Crystal, Space group, System, Method, Remark, Result
clean rutile SnO₂(110) surface after O → 2 F exchange at 2.3 O sites per nm², -, "reaction O(surface) + F2(g) → 2 F(surface) + 1/2 O2(g), lateral cell area of 1.29 nm²", rev-vdW-DF2//r2SCAN+rVV10, not checked against measurements; sensitive to the slab's thickness, average reaction energy from zero to this coverage -4.75 eV
"TiN(100) partially O-substituted on the N sublattice at 2.8 per nm², initially bare", -, "recoil ejection of TiO from the surface, TiO (bridging ligands included) given a 11.07 eV kick normal to and out of the surface, 3 Ti-N, 1 Ti-O and 4 O-Ti bonds to the surface, Ti lying 0.22 Å below the top atom, 0.71 nm² lateral cell, 0 K, one MD run", r2SCAN molecular dynamics, -, magnetization integrated over the atomic spheres of the TiO at 103.59 fs 1.12 μ_B; magnetization integrated over the atomic spheres of the TiO at 128.36 fs 1.09 μ_B
hexagonal La2O3, P-3m1, "Ge on La's site next to Si on La's site, charge +1, spin 1/2, about C1 symmetry, nucleus: O with 1 Si at 1.67 Å and 2 La at 2.42 to 2.43 Å, 2.77 Å from the atom with the most spin", hybrid DFT (HSE06), this charge is never the stable one, ¹⁷O Fermi contact term -38.0 MHz; electron–nuclear dipolar coupling constant T for ¹⁷O (A∥ = A_iso + 2T) -6.11 MHz; quadrupolar coupling constant χ of oxygen-17 -2.21 MHz; ηQ 0.69; spin-up minus spin-down electron count in the atom's Voronoi cell 0.050 electrons; spin-up minus spin-down s occupation in the atom's PAW sphere 0.005 electrons
polar orthorhombic (Pca21) HfO2 with Sc on 3.12% of the cation sites and P on 3.12% of the cation sites, -, "stress-free, one quasi-random Hf30ScPO64 cell, uniform polarization reversal with oxygen crossing the cation planes, through Pbcm", HSE06 on r2SCAN+rVV10 geometries, -, calculated energy gap (at the transition state) 5.50 eV
quartz-type GeO₂, -, "Hf_Ge, charge +1, spin 1/2, about C1 symmetry, nucleus: Ge with 4 O at 1.73 to 1.76 Å, 3.59 Å from the atom with the most spin", hybrid DFT (HSE06), the isotropic part lacks core polarization, ⁷³Ge hyperfine principal value A1 (ordered by increasing magnitude) 1.15 MHz; intermediate-magnitude principal value of the ⁷³Ge hyperfine tensor 1.30 MHz; largest-magnitude principal value of the ⁷³Ge hyperfine tensor 1.34 MHz
H interstitial near the interfaces of a Hf₀.₅Zr₀.₅O₂/SiO₂/Si(001) gate stack, -, "at 0.6 Å from interface 2 into a-SiO₂ (first a-SiO₂/Hf₀.₅Zr₀.₅O₂ interface), q = +1: bonded to 1 O, q = -1: bonded to 1 Hf", TASK, one site in one model; shallow levels aren't counted; its depth differs with its charge, energetically favored charge state with EF at the VBM of silicon 1 e; charge state of lowest formation energy at the Si conduction band minimum -1 e
the reaction dmap* → CH3N(CH3)CH2C(CH3)O* + H* on Al/Ni-terminated NiAl(110) precovered with 6.4 O per nm², -, "0.94 nm² cell, dmap: 1-dimethylamino-2-propoxide", optB88-vdW//rev-vdW-DF2, "not checked against measurements; the surface itself rearranges; the layer rearranges into a higher form than its reference, and a lower one may exist; the search may have missed a lower arrangement of the layer", "reaction energy E_rxn, non-interacting separate adsorbates 0.80 eV"
interstitial H near the interface of SiO2 on Si0.75Ge0.25(110) strained to Si, -, "9.5 Å into the Si0.75Ge0.25 from interface 2, bonded to 2 Si at charge +1, bonded to 1 Si at charge -1, Fermi level at the VBM of Si0.75Ge0.25, against H2 molecules", HISS, one site in one model; not checked against measurements, defect formation energy in charge state +1 0.95 eV; defect formation energy in charge state 0 1.93 eV; defect formation energy in charge state -1 2.42 eV
CpHf(NMe2)3/Al(111) (clean surface), -, "molecular adsorption, coverage 0.91 nm⁻²", rev-vdW-DF2, -, length of the shortest adsorbate-to-surface N-Al bond 2.09 Å
HiPr-amd adsorbed on Al/Cu-terminated θ-CuAl2(101), -, "HiPr-amd: N,N'-diisopropylacetamidine", rev-vdW-DF2, -, "d(N_ads–Al_surf), shortest 1.98 Å; maximum C-C bond length within the adsorbate 1.54 Å; length of the longest C-N bond within the adsorbed species 1.49 Å"
4H-SiC, P63mc, "interstitial Ta, 4H polytype, charge +3, no free-carrier scattering, averaged over directions", PBEsol (partly with r2SCAN force constants) + T-matrix and Boltzmann transport, "the same calculation in r2SCAN missed its lab check on dopants that give free carriers; the defect's scattering is probably a little low; from a small supercell, whose images affect the defect strongly", defect density threshold for 10% suppression of κph at T = 300 K 6.3e+17 cm^-3; defect density threshold for 50% suppression of κph at T = 300 K 1.5e+19 cm^-3
4-atom Nb cluster on bare β-Si₃N₄(0001), -, "lowest-energy structure found, unreacted with the surface", DFT (PBEsol), "the same calculation in r2SCAN+rVV10 missed its lab check; an atom lies within the surface; the program warned about an electronic state; the surface is metastable, as it has a lower form", "per-atom atomisation energy of the adsorbed cluster into gas-phase atoms, leaving the clean slab 7.58 eV"
H_i in amorphous Ga₂O₃, -, "180-atom supercell, sample 6", HSE06 + transition-state theory with r2SCAN prefactors, "a learned potential made the glass; the activation energy is too high, to judge by measurements", log10 of the defect diffusion coefficient in cm²/s for charge state +1 at 300 °C -15.4
Ru2Al3, I4/mmm, "S migration by the interstitial mechanism, in the fastest direction, within the (001) plane", PBEsol + harmonic transition-state theory on rescaled r2SCAN geometries and vibrations, "not checked against measurements; most of the impurity would be trapped at vacancies, so a measured diffusivity would be lower", log₁₀[D(100 °C)/(m² s⁻¹)] -36.5; log₁₀[D(400 °C)/(m² s⁻¹)] -23.1; log₁₀[D(800 °C)/(m² s⁻¹)] -16.9; Arrhenius activation energy Ea of diffusion at 400 °C 2.23 eV; common logarithm of the diffusion frequency factor D₀ in m²/s at 400 °C -6.4
orthorhombic TiSi₂, Cmcm, "Pd_Si, lowest-energy inequivalent site, rich limits bounded by the elemental phases or spontaneous vacancy formation, competing compounds not considered", DFT (r2SCAN), not checked against measurements, heat of solution of bulk palladium at the Ti-rich limit -1.37 eV; heat of solution of bulk palladium at the Si-rich limit -0.66 eV
quartz (SiO₂), P3₂21, "(Hf_Si–S_O) defect complex, charge +1, spin 1/2, about C1 symmetry, nucleus: O with 2 Si at 1.60 to 1.62 Å, 3.05 Å from the atom with the most spin, the higher in isotropic coupling's size of 2 such", r2SCAN on HSE06 geometries, -, quadrupolar coupling constant χ of oxygen-17 -4.78 MHz; spin-up minus spin-down electron count in the atom's Voronoi cell 0.015 electrons
amorphous indium gallium zinc oxide with an atomic ratio of In:Ga:Zn = 1:4:1, -, "Ga atom (neighbours O at 1.79, 1.81 and 1.86 Å; H at 1.71 Å; nearest metal Zn at 3.05 Å; 1.71 Å from the defect) at an O vacancy holding one H (charge +1; as H on metal; the missing O was bonded to 1 In, 1 Ga and 1 Zn; nearest metals Ga at 1.9 Å, In at 2.1 Å, Zn at 2.2 Å, Ga at 3.5 Å and Zn at 3.6 Å)", DFT (r2SCAN), "such values missed their lab check; a learned potential made the glass; the sign means little, as η is near 1", gallium-71 quadrupolar coupling C_Q 27.2 MHz; asymmetry parameter η of the electric field gradient tensor 0.93
an extra Al atom in amorphous HfAl2O5, -, "charge +3, mean over cells", RPA on r2SCAN's orbitals, "not checked against measurements; a learned potential made the glass; a saddle is unconfirmed; may be too low, as a lower state was found; a lower path may be missing; the glass settles at the lowest site, which raises the barrier; from 1 of 2 cells", correction to the r2SCAN barrier for migrating 10 Å from the lowest-energy site -0.05 eV
"Si(110), with one H on each top Si atom", -, "reaction Si-H* + Si2Cl6 → Si-Si(SiCl3)Cl2* + HCl (ligand exchange on a hydrogen-ended surface; SiCl3 = trichlorosilyl), 1.25 nm² cell", transition-state theory on HSE06-D3(BJ)//r2SCAN+rVV10 with a ωB97M-V cluster correction, not checked against measurements, base-10 logarithm of the forward reaction rate (s⁻¹ per vacant site) for the gaseous reactant at 1 Torr and 100 °C -30.7; base-10 logarithm of the forward reaction rate (s⁻¹ per vacant site) for the gaseous reactant at 1 Torr and 200 °C -24.1; base-10 logarithm of the forward reaction rate (s⁻¹ per vacant site) for the gaseous reactant at 1 Torr and 300 °C -19.8; base-10 logarithm of the forward reaction rate (s⁻¹ per vacant site) for the gaseous reactant at 1 Torr and 400 °C -16.7; lg(k/s⁻¹) for passage over the barrier from the adsorbed state at 100 °C -24.5; lg(k/s⁻¹) for passage over the barrier from the adsorbed state at 200 °C -16.6
wurtzite GaN, P6₃mc, "(F_N–P_N) defect complex, charge +1, spin 1/2, about C1 symmetry, nucleus: Ga with 4 N at 1.93 to 1.95 Å, 5.17 Å from the atom with the most spin", PBEsol on HSE06 geometries, "this charge is never the stable one; the sign means little, as η is near 1", CQ(⁶⁹Ga) -5.42 MHz
clean (111) surface of copper, -, "C atom (bonded to 2 H and 2 C; one of 2 alike) of intact adsorbed trimethyl(pyrrolidino)silane, θ = 0.67 nm⁻²", r2SCAN+rVV10, -, shortest C–H bond 1.09 Å; max. C-H bond distance 1.10 Å; d_C-C 1.52 Å; height relative to the topmost heavy atom of the surface before adsorption 3.2 Å
"hexagonal MoTe₂ (2H, P63/mmc) with 6.25% Br occupancy of the Te site (1.6×10²¹ Br atoms/cm³)", -, "bulk layered, fixed cell of the undoped crystal (r2SCAN+rVV10), periodic neutral dopants, mirror-only m site, SOC excluded", TASK on r2SCAN+rVV10 geometries, "not checked against measurements; another form is close in energy, and other methods may prefer it", "calculated mean height above the valence band edge of the majority-spin impurity band in the forbidden gap 0.59 eV; calculated bottom of the majority-spin impurity band in the band gap, measured from the valence band maximum 0.34 eV; calculated upper edge of the majority-spin impurity band in the gap, measured from the valence band maximum 0.78 eV; fractional occupation of the majority-spin impurity band in the band gap 100 %; Br site-projected character of the majority-spin impurity band (IB) within the bandgap 4 %; proportion of the impurity-induced majority-spin gap states on the bromine atom's nearest neighbours 73 %"
"Y:HfO₂ in the antipolar Pbca phase, 6.25 cation% Y, with compensating V_O on 1.56% of O sites", -, "on a (111) polar-phase template at +2% epitaxial strain, in its own energetically favored orientation, one Hf₃₀Y₂O₆₃ quasirandom configuration", HSE06 on r2SCAN+rVV10 geometries, not checked against measurements, relative energy with respect to the ferroelectric Pca2_1 film -5.9 meV per formula unit
single Sc atom on freestanding 1H-WSe₂ monolayer with two adjacent Se vacancies in the top Se layer, -, TS for passing through the sheet, r2SCAN+rVV10, -, energy penalty for distorting the sheet 4.92 eV
GaAlAs₂ (space group P-4m2) with 6.25% of the As atoms replaced by Se (1.4×10²¹ cm⁻³), -, "ordered alloy, periodically repeated neutral dopants, lattice constants fixed at the undoped r2SCAN values, no SOC", HSE06 on r2SCAN geometries, this method missed its lab check, electron optical mass parallel to c for the rigid-band host at equal carrier concentration 0.390 m_e; basal-plane (⊥ c) electron conductivity mass of the pristine host under equivalent rigid-band n-type doping 0.341 m_e
amorphous indium gallium zinc oxide with an atomic ratio of In:Ga:Zn = 3:1:2, -, "O atom (bonded to 2 In and 2 Zn; 3.64 Å from the defect) at an O vacancy with one H 2.8 Å away (charge -1; as H on metal; the missing O was bonded to 1 In, 1 Ga and 2 Zn; the metals nearest to the vacant site are Ga at 1.5 Å, In at 1.8 Å, Zn at 2.7 Å, Zn at 2.9 Å and Zn at 3.0 Å)", DFT (r2SCAN), "not checked against measurements; a learned potential made the glass; it may ionize in a larger cell; metals trap two of the electrons, and in HSE06 such forms are almost never as stable as charge +1; without the cell's charged background, about 0.2 eV higher per unit of positive charge; with the core hole its sign may differ", O 1s XPS binding energy shift (initial-state approximation) referenced to the mean of all O sites in the defect-free film 0.39 eV; initial-state O 1s core-level shift (CLS) from the same atom's binding energy in the pristine structure 0.03 eV
bulk crystalline LaCl₃, P63/m, "etch reaction LaCl3(s) + dmpe(g) → LaCl3(dmpe)(g) (dmpe = 1,2-bis(dimethylphosphino)ethane)", rev-vdW-DF2//r2SCAN+rVV10, only r2SCAN+rVV10 has a lab check's verdict, overall ΔE per removed atom 1.36 eV
hexagonal NbSi₂, P6₂22, Mn_Nb, RPBE on r2SCAN geometries, not checked against measurements, solution energy of Mn relative to bulk Mn and bulk Nb 1.45 eV
RhF₆* → RhF₅* + F* on Rh(111) precovered with 5.0 C₂H₅/nm², -, simulation cell of 1.01 nm² in the surface plane, optB88-vdW//rev-vdW-DF2, the same calculation in rev-vdW-DF2 missed its lab check on clean surfaces' barriers, activation barrier relative to the adsorbed reactant 0.99 eV
monoclinic HfO₂, -, "(Ca_Hf–W_Hf) defect complex, charge +1, spin 1/2, about C1 symmetry, nucleus: Hf with 7 O at 2.05 to 2.26 Å, 3.78 Å from the atom with the most spin", hybrid DFT (HSE06), this charge is never the stable one, spin-up minus spin-down electron count in the atom's Voronoi cell -0.001 electrons; d-projected spin magnetization within the atom's PAW sphere -0.001 electrons
elementary step SiH₂N(C(CH₃)(NCH₃))(CH₃)* → SiH₂* + Me-amd* on the (0001) surface of cobalt, -, "Me-amd: N,N'-dimethylacetamidinate", RPBE//rev-vdW-DF2, not checked against measurements, "reaction energy E_rxn, non-interacting separate adsorbates 0.05 eV"
zinc-blende GaP, -, "Mn_Ga, charge 0, spin 2, about C3v symmetry, nucleus: Ga with 4 P at 2.36 to 2.37 Å, 3.82 Å from the atom with the most spin, mean of 3 alike", PBEsol on HSE06 geometries, the isotropic part lacks core polarization, ⁶⁹Ga isotropic hyperfine coupling 14.9 MHz; anisotropic part (A∥ − a_iso)/2 of the ⁶⁹Ga hyperfine interaction 0.19 MHz